DFT results

## gas-phase protolysis Ti(CH3)2Cp2 + HI → Ti(CH3)2CpI + CpH
PBE0-D3(BJ)//ωB97X-D3(BJ) results
remark: the same calculation in ωB97M-V missed its lab check on activation energies
relative enthalpy ΔH of the singlet TS in step 1 of 2 at 298 K (separated reactants as zero): 76.8 kJ/mol

## homogeneous gas reaction in which CoCl₂ oxidatively adds N₂H₄ to afford Co(NH₂)₂Cl₂
PBE0-D3(BJ)//ωB97X-D3(BJ) results
remark: the same calculation in ωB97M-V missed its lab check on transition metals' reaction enthalpies; a ground state's spin is unsure
reaction enthalpy ΔH_r (298 K): 24.4 kJ/mol

## SiH₃N(C(CH₃)(NCH₃))(CH₃) adsorbed on a cobalt/silicon-terminated CoSi₂(110) slab
optB88-vdW//rev-vdW-DF2 results
remark: the same calculation in rev-vdW-DF2 missed its lab check; some starts fell apart, so it may be short-lived
adsorption energy E_ads (negative = bound): -1.09 eV
energy of formation from CH₄(g), NH₃(g), SiH₄(g) and H₂(g): 3.09 eV

## atomic Cl coadsorbed with a pre-existing I adlayer (6.1 atoms nm⁻²) on Si-terminated NiSi₂(111), simulation cell of 1.15 nm² in the surface plane
r²SCAN+rVV10//rev-vdW-DF2 results
remark: the same calculation in rev-vdW-DF2 missed its lab check on clean surfaces
adsorption energy E_ads (negative = bound): -3.43 eV
shift in adsorption energy vs. the clean surface (positive if weaker): 0.24 eV

## hafnium nitride HfN in Fm3̄m, No. 225, solute Zr atoms, chemical-potential range limited by precipitation of the pure elements or by vacancies forming spontaneously, without other compounds as competing phases
PBEsol on r²SCAN geometries results
remark: the same calculation in r2SCAN missed its lab check
activation energy for Hf-vacancy-mediated diffusion at equilibrium under Hf-rich conditions, referenced to the most stable site: 6.80 eV
activation energy for Hf-vacancy-mediated diffusion at equilibrium under N-rich conditions, referenced to the most stable site: 4.90 eV

## amorphous ternary oxide containing indium and zinc in a mole ratio of 1 to 2, O atom (bonded to 4 In; 3.22 Å from the defect) at an O vacancy holding two H (charge +2; as one H on metal and a hydroxyl; the missing O was bonded to 2 In and 2 Zn; nearest metals Zn at 1.9 Å, In at 2.4 Å, Zn at 2.7 Å, In at 2.7 Å and Zn at 3.1 Å)
r2SCAN results
remark: not checked against measurements; a learned potential made the glass; without the cell's charged background, about 0.2 eV higher per unit of positive charge; with the core hole its sign may differ
initial-state O 1s binding energy relative to the average for oxygen in the defect-free film: 0.00 eV
defect-induced initial-state shift in the O 1s binding energy of the same atom: 0.09 eV

## reaction H₂O* + Cl* → HCl* + OH* on Mo(110) precovered with 5.3 Cl per nm², simulation cell of 1.12 nm² in the surface plane
harmonic transition-state theory on optB88-vdW//rev-vdW-DF2 results
remark: the same calculation in rev-vdW-DF2 missed its lab check on clean surfaces' barriers; an adsorbed state may be short-lived; the saddle has no imaginary mode on a rigid slab; the layer rearranges into a higher form than its reference, and a lower one may exist
log10(k_rev/s⁻¹) at 300 °C, per site at unit coverages: 11.0

## near-interface P vacancy, Al₂O₃ on In-terminated (001) InP, at 8.0 Å into InP off interface 1, the cation-terminated InP (001) upper face bordering Al₂O₃, with bonds to 4 In
HISS results
remark: one site in one model; shallow levels aren't counted
energetically favoured charge state with E_F at the top of the InP valence band: 1 e
q (E_F at InP CBM): -1 e

## AlCl₃/IrAl(110) adsorption system (Al/Ir-terminated, 2.9 CH₂CHCH₂/nm² preadsorbed), simulation cell of 1.02 nm² in the surface plane
RPBE//rev-vdW-DF2 results
remark: the same calculation in rev-vdW-DF2 missed its lab check on clean surfaces
adsorption energy E_ads (negative = bound): -1.00 eV
shift in adsorption energy vs. the clean surface (positive if weaker): 0.08 eV

## amorphous InGaZnO4 of low density (5.24 g/cm³), H atom (neighbours Ga at 1.64 Å (which has 4 O), Zn at 1.82 Å (3 O); nearest O at 2.73 and 2.80 Å) at an O vacancy holding two H (charge 0; as two H on metals; the missing O was bonded to 1 In, 1 Ga and 1 Zn; nearest metals Ga at 1.7 Å, Zn at 2.0 Å, In at 2.6 Å, Zn at 3.0 Å and In at 3.6 Å)
LAK on r²SCAN geometries results
remark: such values missed their lab check, which had only other elements; a learned potential made the glass; includes a lasting rearrangement of the glass
²H quadrupole coupling constant C_Q: 0.073 MHz
quadrupolar asymmetry parameter η_Q: 0.24

## Si–N bond cleavage by aqueous HF₂⁻ in the silicon nitride cluster model Si(NH₂)₂(OH)-NHSiH₃, 1 M etchant, 6 more waters treated explicitly, associative channel
ωB97M-V/C-PCM//B3LYP-D4 results
remark: this method missed its lab check
relative free energy of the product complex (PC) at 25 °C, with the sum of the isolated reactants set to zero: -49.0 kJ/mol

## α-Al2O3 in R-3c, La on Al's site next to Zr on Al's site, charge 0, spin 1/2, about C3 symmetry, nucleus: Al with 6 O at 1.84 to 2.01 Å, 3.56 Å from the atom with the most spin, mean of 3 alike
r²SCAN on HSE06 geometries results
²⁷Al C_Q: -4.31 MHz
local spin population from Voronoi analysis: 0.001 electrons